DFT results

- a free-standing (001) film of 6 cation layers cut from polar orthorhombic (Pca21) HfO2, polar axis c, with 1 × (O replaced by 2 F) on each face per 26 Å² cell, faces named by its polarization as cut: r2SCAN+rVV10 (remark: not checked against measurements; the film left that phase as it relaxed, and what it became depends on the search) relaxation of the metal-layer spacing d_1,2 compared with the bulk crystal (first layer on the positive side of the polarization) 2.9 %, relaxation of the metal-layer spacing d_2,3 compared with the bulk crystal (first layer on the positive side of the polarization) 4.1 %, relaxation of the metal-layer spacing d_3,4 compared with the bulk crystal (first layer on the positive side of the polarization) 3.7 %, relaxation of the metal-layer spacing d_4,5 compared with the bulk crystal (first layer on the positive side of the polarization) 3.6 %, relaxation of the metal-layer spacing d_5,6 compared with the bulk crystal (first layer on the positive side of the polarization) 4.3 %
- unsupported 5-cation-layer ZrO₂ (-111) slab cleaved from the monoclinic P21/c phase, after in-plane lattice relaxation, areas referred to the as-cut slab, bare surfaces: r2SCAN+rVV10 (remark: this method missed its lab check) relative change in interlayer spacing from the bulk value for cation layers 1 and 2 (layer 1 at the surface, mean of the two faces) 1.0 %, relative change in interlayer spacing from the bulk value for cation layers 2 and 3 (layer 1 at the surface, mean of the two faces) 0.8 %
- slab model of the antipolar orthorhombic Pbca Hf₀.₅Zr₀.₅O₂ (010) surface (free-standing, 5 cation layers), clean slab, Hf and Zr on alternating planes, indexed to a 10.0 × 5.2 × 5.1 Å bulk cell: r2SCAN+rVV10 (remark: this method missed its lab check) percentage change from bulk in the separation of cation layers 1 and 2 (labelled from the surface whose vacuum level is higher) -3.7 %, percentage change from bulk in the separation of cation layers 2 and 3 (labelled from the surface whose vacuum level is higher) 0.3 %, percentage change from bulk in the separation of cation layers 3 and 4 (labelled from the surface whose vacuum level is higher) 1.0 %, percentage change from bulk in the separation of cation layers 4 and 5 (labelled from the surface whose vacuum level is higher) -2.7 %
- freestanding (110)-oriented rutile TiO₂ (P42/mnm) film 4 cation layers thick, 2×1 surface unit cell, area 38 Å², HF adsorbed on both sides, 4 on each: r2SCAN+rVV10 (remark: not checked against measurements) relative change in interlayer spacing from the bulk value for cation layers 1 and 2 (layer 1 at the surface, mean of the two faces) 1.2 %, relative change in interlayer spacing from the bulk value for cation layers 2 and 3 (layer 1 at the surface, mean of the two faces) -0.3 %
- unsupported (100) nanosheet of 6 cation layers taken from the Pbcn polymorph of SnO₂ (isostructural with α-PbO₂), Miller indices referred to a 4.7 × 5.7 × 5.2 Å cell, clean surface: r2SCAN+rVV10 (remark: this method missed its lab check) relative change in interlayer spacing from the bulk value for cation layers 1 and 2 (layer 1 at the surface, mean of the two faces) -0.9 %, relative change in interlayer spacing from the bulk value for cation layers 2 and 3 (layer 1 at the surface, mean of the two faces) -0.3 %, relative change in interlayer spacing from the bulk value for cation layers 3 and 4 (layer 1 at the surface, mean of the two faces) 0.0 %
- freestanding (100)-oriented rutile GeO₂ (P42/mnm) film 2 cation layers thick, bare surfaces: r2SCAN+rVV10 (remark: this method missed its lab check; the film left that phase as it relaxed, and what it became depends on the search) relative change in interlayer spacing from the bulk value for cation layers 1 and 2 (layer 1 at the surface, mean of the two faces) -4.7 %
- free-standing α-Al₂O₃(11-20) slab (corundum, R-3c) with 6 cation layers, indexed using lattice constants 4.8 × 4.8 × 13.0 Å, double-sided O adsorption as peroxo species, +1 O per face per lateral cell of 36 Å²: r2SCAN+rVV10 (remark: not checked against measurements) relative change in interlayer spacing from the bulk value for cation layers 1 and 2 (layer 1 at the surface, mean of the two faces) 1.1 %, relative change in interlayer spacing from the bulk value for cation layers 2 and 3 (layer 1 at the surface, mean of the two faces) 0.2 %, relative change in interlayer spacing from the bulk value for cation layers 3 and 4 (layer 1 at the surface, mean of the two faces) 0.0 %
- C2/m β-Ga₂O₃ as a free-standing (-201) film of 6 cation layers, indices based on a 12.2 × 3.0 × 5.8 Å unit cell, 2×1 supercell, coverage of 1 NH₃ per 45 Å² on each side: r2SCAN+rVV10 (remark: not checked against measurements; sensitive to the arrangement of H) percentage change from bulk in the separation of cation layers 1 and 2 (labelled from the surface whose vacuum level is higher) 4.5 %, percentage change from bulk in the separation of cation layers 2 and 3 (labelled from the surface whose vacuum level is higher) 0.2 %, percentage change from bulk in the separation of cation layers 3 and 4 (labelled from the surface whose vacuum level is higher) -0.2 %, percentage change from bulk in the separation of cation layers 4 and 5 (labelled from the surface whose vacuum level is higher) 0.1 %, percentage change from bulk in the separation of cation layers 5 and 6 (labelled from the surface whose vacuum level is higher) 4.0 %